Computed values

[DFT (r2SCAN)] amorphous In-Zn oxide (In:Zn = 5:1), O atom (bonded to 2 In and 2 Zn at 1.94 to 2.30 Å), defect-free, quenched sample 1 (remark: such values missed their lab check; a learned potential made the glass): ¹⁷O quadrupolar coupling constant C_Q = 1.84 MHz, electric-field-gradient (EFG) asymmetry η = 0.55
[HSE06 ΔSCF on r2SCAN+rVV10 geometries] amorphous InGaZnO4 with 6.9 OH per nm², surface Zn atom (bonded to 4 O; 1.1 Å below the adsorbate-free surface's top heavy atom) beside intact adsorbed TiCl4, coverage 0.86 per nm² (remark: its lab check passed, but had no case like this; one small patch, and a learned potential made the glass; the surface is metastable, as it has a lower form; its calibration, in a metal, may not carry over; a bond of the surface opens): Zn 2p3/2 BE (vs. E_vac of the adsorbate-free surface, one-point calibration to experiment) = 1026.93 eV
[rev-vdW-DF2] H adatom on Ru(0001) already carrying 9.8 NH species/nm², 1.02 nm² of surface per periodic cell: shortest H–Ru bond length between adsorbate and surface = 1.81 angstrom
[r2SCAN+rVV10] Si(100)-(2×1) with one NH2 and one H on each dimer (NH2 all on the same side of the row) and adsorbed CF2, coverage 0.85 × 10¹⁴ cm⁻², molecular state (remark: at best metastable, as a reacted form is lower in r2SCAN+rVV10; some Bader basins are ill defined): Q_Bader(adsorbate), net = -0.34 e
[rev-vdW-DF2] the reaction Ir(Me-amd)(CO)* → Ir(Me-amd)* + CO* on Ir(111), Me-amd: N,N'-dimethylacetamidinate (remark: this method puts whole depositions too far uphill): surface reaction energy ΔE, each adsorbate in its own cell = 0.04 eV
[LAK on r2SCAN geometries] In2O3 in the amorphous phase, In atom (bonded to 5 O; to 6 O without the defect; 2.58 Å from the defect) at an O vacancy holding two H (charge +2; as one H on metal and a hydroxyl; the missing O was bonded to 4 In; nearest metals In at 2.1 Å, In at 2.5 Å, In at 2.8 Å, In at 2.9 Å and In at 3.5 Å) (remark: such values missed their lab check, which had only other elements; a learned potential made the glass): indium-115 quadrupolar coupling C_Q = 116 MHz
[CCSD(T)//PBE0-D3(BJ)] the gas-phase reaction Al(CH2CHCH2)I2 → Al(CH2CHCH2)I + I (remark: not checked against measurements): molar enthalpy of reaction at 298 K = 328.3 kJ mol⁻¹
[rev-vdW-DF2//r2SCAN+rVV10] amorphous HfF4, ligand transfer F* + AlCl(CH3)2 → Cl* + AlF(CH3)2, which hands Cl to a top Hf atom (originally bonded to 6 F), 1.39 nm² cell (remark: not checked against measurements; a ligand has nearly transferred in the adsorbed state; one site of one small amorphous model): adsorption energy before reaction (negative if bound) = -1.55 eV